Calculated properties

Compound  Space group  System  Theory  Result
Zr2SnBaO6  P4/mmm  -  PBE  calculated bandgap 3.1 eV
Sb4S4BrI3  Pm  -0.5% uniaxial strain along [001]  PBE+D3(BJ)  electron effective mass 0.35 m0
2H-Si0.5Ge0.5  -  -  vdW-DF-cx  calculated lowest direct bandgap 0.402 eV
Sc2LuLaO6  P-3m1  (0001)-plane biaxial strain: +0.5%  r2SCAN  cell volume per atom 14 Å3/atom